Simulation summary

- tetragonal CdTa3 in P4/nmm, No. 129: r²SCAN mass density 14.48 g/cm^3, cohesive energy per atom 6.12 eV per atom, density of states at the Fermi level 0.654 per eV per atom